formula	space group	case	method	remark	result
palladium arsenide (Pd₁₃As₂)	#2	-	DFT (r2SCAN)	-	incompressibility 158 GPa
B5O3N3	Cc	(010) surface	DFT (r2SCAN)	-	specific surface energy 3.27 J m-2
CaNiSnN2	P21/m	-	DFT (r2SCAN)	-	average volume per atom 15.7 Å³ per atom
copper ruthenium oxide (Cu₂Ru₂O₅)	#5	-	DFT (r2SCAN)	-	largest local moment 0.81 Bohr magnetons; volume magnetization μ0M 0.01 T; abs(P(EF)) 18 %; ferromagnetic stabilization energy relative to the lowest competing magnetic order -46 meV per magnetic atom
Rb2CdOF2	Immm	(013) surface	DFT (r2SCAN)	-	specific surface energy 0.29 J m-2
lithium cobalt arsenide (LiCoAs)	#129	-	DFT (r2SCAN)	-	incompressibility 61 GPa
Mn-Cu-Ga compound MnCu₄Ga	#164	-	DFT (r2SCAN)	-	average volume per atom 12.7 Å³ per atom
zirconium molybdenum cobalt silicide (Zr₃Mo₂Co₂Si₂)	#187	-	DFT (r2SCAN)	the magnetic order is undecided	largest local moment 1.89 Bohr magnetons; volume magnetization μ0M 0.28 T; abs(P(EF)) 22 %; ferromagnetic stabilization energy relative to the lowest competing magnetic order 2 meV per magnetic atom
Cr3Co2SiC	Fd-3m	(110) surface	DFT (r2SCAN)	-	specific surface energy 2.67 J m-2
Co-Ni-Al compound Co₇Ni₂Al	#123	-	DFT (r2SCAN)	-	mass density 8.32 g cm⁻³; decomposition energy (negative if stable) 46 meV/atom; cohesive energy of the solid 4.71 eV atom⁻¹; electronic DOS g(EF) 0.73 per eV per atom
NiTeO3	Pnma	-	r2SCAN+U	the crystal is unstable	energy required to liberate one O₂ molecule 3.44 eV per molecule
magnesium gallium oxide (Mg₂Ga₂O₅)	#12	-	DFT (r2SCAN)	-	E_form -2.48 eV atom⁻¹
Ta7BiP	C2/m	-	r2SCAN+rVV10	-	mass density 15.22 g cm⁻³; decomposition energy (negative if stable) 26 meV/atom; cohesive energy of the solid 7.44 eV atom⁻¹; electronic DOS g(EF) 0.62 per eV per atom
La-Ga-Al compound LaGa₂Al₂	#139	-	DFT (r2SCAN)	-	shear modulus 37 GPa; Young's modulus 96 GPa
MgTa2O5	P2/c	-	DFT (r2SCAN)	-	E_form -2.96 eV atom⁻¹
ZrC₂N₄	#14	-	r2SCAN+rVV10	-	computed minimum direct band gap 1.29 eV